formula	space group	functional	result
Ni3In	Pmmn	r2SCAN	electrons per atom (filled shells, Ni 3d) 8.9; band centre from the Fermi level (filled shells, Ni 3d) -1.71 eV; electrons per atom (filled shells, In 5s) 1.3; band centre from the Fermi level (filled shells, In 5s) -6.69 eV; electrons per atom (filled shells, In 5p) 2.6; band centre from the Fermi level (filled shells, In 5p) -3.78 eV
Ga2(SO4)(TeO3)(OH)2	P21/m	r²SCAN+rVV10	mean Bader charge (Ga) 2.07 e; mean Bader charge (H) 0.63 e; mean Bader charge (Te) 2.52 e; mean Bader charge (S) 4.07 e; mean Bader charge (O) -1.33 e
tetragonal Cu2La2O2SeS	P4mm	r2SCAN	hole mass (in the ab plane) 0.72 m_e; hole mass (along c) 4.0 m_e
orthorhombic UK2OS3	Immm	r²SCAN with spin–orbit coupling	valence spin splitting 0.00 meV; valence spin splitting coefficient α 0.00 eV Å; conduction spin splitting 0.00 meV; conduction spin splitting coefficient α 0.00 eV Å